Calculated properties

gallium(III) arsenide (GaAs), beryllium–arsenic complex (Be(Ga)–As(Ga)), charge 0, Cs symmetry, local vibrational mode: the 2nd highest of 3; RPBE at r²SCAN's lattice; harmonic frequency calculated in the 64-atom host supercell with one k-point: 521 cm-1
a-SiO2 with 4.1 surface OH sites per nm², band of the Si-O stretch of OH bonded to Si (mixed with the Si-O stretch of O bonded to Ru and Si; the higher in wavenumber of 2 such; one mode per cell) at the reacting site after the step O-H* + O-Ru(EtCp)* → (O)2Ru* + EtCpH (earlier: Ru(EtCp)(dmpd) binds at O-H and loses dmpd as Hdmpd; dmpd = 2,4-dimethylpentadienyl), cell area 1.5 nm²; r²SCAN+rVV10 (remark: such values missed their lab check in r2SCAN+rVV10; one small patch, and a learned potential made the glass; the product may have lower forms); band position (harmonic approximation): 991 cm-1; harmonic frequency with H replaced by D: 971 cm-1
aluminum nitride (AlN), scandium–boron complex (Sc(Al)–B(Al)), charge +1, Cs symmetry, local vibrational mode: the highest of 2, mainly a stretch of N-B; PBEsol at r²SCAN's lattice; harmonic wavenumber ν̃: 1041 cm-1
Si(100)-p(2×2) (clean, buckled dimers), band of the Hf-N stretch of N bonded to two C and Hf (mixed with the symmetric Hf-C stretch of CH bonded to two C and Hf; the lower in wavenumber of 2 such; one mode per cell) at the reacting site after the step HfCp(NMe2)3 → Hf(C5H5)(NMe2)2* + NMe2*, cell area 1.2 nm²; rev-vdW-DF2 (remark: the product may have lower forms); band position (harmonic approximation): 296 cm-1
carbon (C) (Fd-3m), carbon–arsenic complex (C(i)–As(C)), charge +2, C1 but nearly Cs symmetry, local vibrational mode: the highest of 3 found about its light atoms, mainly a stretch of C-C; RPBE at r²SCAN's lattice; harmonic wavenumber ν̃: 1835 cm-1
β-Si3N4(0001) with 6.0 NH2/nm² and 6.0 NH/nm², band of the symmetric C-H stretch of CH3 bonded to C (one mode per cell) at the reacting site after the step N-Hf(NH2)(NEtMe)2* + NH3 → N-Hf(NH2)2(NEtMe)* + HNEtMe (earlier: Hf(NEtMe)4 binds at N-H and loses NEtMe as HNEtMe, then NH3 replaces the grafted group's NEtMe with NH2, releasing HNEtMe), cell area 1.5 nm²; r²SCAN+rVV10 (remark: such values missed their lab check in r2SCAN+rVV10; the product may have lower forms); band position (harmonic approximation): 3012 cm-1; anharmonic vibrational frequency in the Morse approximation: 2885 cm-1; harmonic frequency with H replaced by D: 2165 cm-1
(2×1)-O on Mo(110), 0.5 ML, threefold hollow adsorption, band of the in-plane vibration of H bonded to three Mo (the lower in wavenumber of 2 such; 2 modes per cell) at the reacting site after the step H2 → H* + H* (H2 dissociates at a bond to H), cell area 1.1 nm²; rev-vdW-DF2 (remark: such values missed their lab check in r2SCAN+rVV10; the product may have lower forms); harmonic band position averaged over modes with intensities as weights: 669 cm-1
hafnon (hafnium orthosilicate), silicon–boron complex (Si(Hf)–B(Si)), charge -2, Cs symmetry, local vibrational mode: the highest of 3, in a phonon gap; RPBE at r²SCAN's lattice (remark: its lab check passed, but had no case like this); harmonic wavenumber ν̃: 826 cm-1
hydroxylated h-La2O3(0001) slab carrying 10.0 OH groups per nm², band of the antisymmetric La-O stretch of O bonded to three La and Si (mixed with the skeletal bend at Si bonded to three C and O; skeletal bend at La bonded to six O; one mode per cell) at the reacting site after the step O-H* + SiMe3(NMe2) → O-SiMe3* + HNMe2, cell area 1.2 nm²; r²SCAN+rVV10 (remark: such values missed their lab check in r2SCAN+rVV10; one of several forms of this termination; the product may have lower forms; less sure, as it couples to atoms that were held); band position (harmonic approximation): 316 cm-1; harmonic frequency with H replaced by D: 289 cm-1
4H-silicon carbide, fluorine–carbon complex (F(C)–C(Si)), 4H polytype, charge +2, Cs symmetry, local vibrational mode: the 2nd highest of 3, mostly of atoms other than the defect's C and F, in a phonon gap; RPBE at r²SCAN's lattice (remark: its lab check passed, but had no case like this); harmonic wavenumber ν̃: 682 cm-1
(0001) facet of hexagonal wurtzite ZnO hydroxylated to 5.6 bridging OH sites per nm², band of the Zn-O stretch of OH bonded to Hf and Zn (mixed with the Zn-O stretch of O bonded to Hf and Zn; one mode per cell) at the reacting site after the step O-H* + HfCl4 → O-HfCl3* + HCl, cell area 1.1 nm²; r²SCAN+rVV10 (remark: such values missed their lab check in r2SCAN+rVV10; the slab has an unscreened polarization field; the product may have lower forms); band position (harmonic approximation): 436 cm-1; harmonic frequency with H replaced by D: 424 cm-1
hydroxylated α-Al2O3(0001) surface with 15.3 bridging OH groups per nm², band of the bend of OH bonded to two Al (mixed with the Mo-F stretch of F bonded to Mo; the 4th highest in wavenumber of 4 such; one mode per cell) at the reacting site before the step O-H* + O-MoF5* → (O)2MoF4* + HF (earlier: MoF6 binds at O-H and loses F as HF), cell area 1.4 nm²; GGA-PBEsol (remark: such values missed their lab check in r2SCAN+rVV10; less sure, as it couples to atoms that were held); band position (harmonic approximation): 712 cm-1
HfO2 (Pca21), C on O's site next to C on O's site, charge 0, at a 4-fold site of O, C1 symmetry, local vibrational mode: the 2nd highest of 2, mainly a stretch of Hf-C; r²SCAN (remark: its lab check passed, but had no case like this; may lie within the host's longitudinal optical band); harmonic wavenumber ν̃: 796 cm-1
H-terminated Ge(100)-(2×1) (one H per dimer atom), band of the rock of CH3 bonded to Si (the 3rd highest in wavenumber of 3 such; one mode per cell) at the reacting site after the step Ge-H* + SiMe3(NMe2) → Ge-SiMe3* + HNMe2, cell area 1.3 nm²; r²SCAN+rVV10 (remark: the product may have lower forms); band position (harmonic approximation): 676 cm-1; harmonic frequency with H replaced by D: 509 cm-1
beta-Ga2O3 (C2/m), Be on Ga's site next to Ca on Ga's site, charge 0, at a 6-fold site of Ga and a 4-fold site of Ga, C1 symmetry, local vibrational mode: the highest of 2; HSE06 at r²SCAN's lattice (remark: its lab check passed, but had no case like this); harmonic wavenumber ν̃: 923 cm-1
Ru(0001) with 0.25 ML of O in hcp hollows, (2×2), band of the Ru-O stretch of O bonded to four Ru (one mode per cell) at the reacting site after the step RuCp2 → Ru(C5H5)* + C5H5*, cell area 1.0 nm²; rev-vdW-DF2 (remark: such values missed their lab check in r2SCAN+rVV10; another conformer than in r2SCAN+rVV10; the product may have lower forms); band position (harmonic approximation): 453 cm-1